Calculated properties

| Formula | Space group | Case | Functional | Result |
|---|---|---|---|---|
| molybdenum iron boride MoFe2B4 | #71 | (001) face, t_film = 12.6 Å | PBE | magnetic moment 0.34 μB/atom |
| Ta4C3 | R3m | neutral O interstitial, 28-atom cell, C-rich | r2SCAN | ΔE_f -2.59 eV |